First-principles data

r2SCAN+rVV10 run on RbLiCdTe2 (I-4m2) finished: mean atomic volume = 31.7 Å3/atom